When ordered Ga1.5Al1.5P2N (P3m1) is calculated with r²SCAN+rVV10 (remark: doubtful: the gap is so narrow that the bands may be inverted), the hole conductivity effective mass (directional harmonic mean) is 0.306 m0. We ran SevenNet-0 (machine-learned potential) on Fe2Sb3 (R-3c) (+0.75% (0001) biaxial strain) (remark: doubtful: it relaxed to a cell whose proportions differ from the given one's by over 8%) and found that its mean atomic volume is 20 Å^3/atom. We ran DFT (PBEsol) on LuMn2B6 (Immm) and found that its ΔHf is -0.6 eV/atom. We ran HSE06+D3 on H2AlCl5 (P1) and found that its mean atomic volume is 26 Å^3/atom. We ran HSE06 hybrid DFT on MgIn2HfO6 (R-3) (-1% uniaxial deformation along [1-100]) and found that its average lateral strain is 0.293 %. When A15 V3Pt (Pm-3n) (-1% biaxial strain in the (001) plane) is calculated with DFT-LDA, the DOS near EF (about ±0.2 eV) is 1.438 states/eV per atom. When Ba4N2HCl (R-3m) is calculated with GW (G0W0@r²SCAN), the calculated minimum direct band gap is 1.950 eV. We ran r²SCAN+rVV10 on SnSc2Se4 (R-3m) and found that its CBM effective mass is 1.03 m0. When Fe5GaIn2 (P4/mmm) (at 20 GPa) is calculated with r2SCAN meta-GGA, the mean atomic volume is 13 Å^3/atom. When NbPt (Pm-3m) is calculated with r2SCAN meta-GGA, the mean atomic volume is 17 Å^3/atom. We ran HSE06 hybrid DFT on MgPb3Se2Te2 (R3m) and found that its lattice constant a is 4.359 Å, its lattice constant c is 43.26 Å, its density is 7.413 g/cm^3 and its mean distance to the closest neighbouring atom is 3.028 Å. When Cs2PdHg2Cl8 (C2/m) is calculated with DFT (PBEsol), the CBM effective mass is 1.92 m0. When LiCo2IO6 (R3) (+0.75% (10-10) biaxial strain) is calculated with DFT (PBEsol), the mean atomic volume is 10 Å^3/atom. We ran DFT-LDA on rhombohedral Ge4Sb2Te7 and found that its calculated minimum direct band gap is 0.393 eV. We ran rev-vdW-DF2 on Se (C222_1) (+1% uniaxial deformation along [100]) and found that its strain energy is 0.286 meV/atom and its tension-positive uniaxial stress is 0.420 GPa. When CuAgSb2S4 (Pmn2_1) is calculated with DFT (PBEsol), the mean atomic volume is 21 Å^3/atom.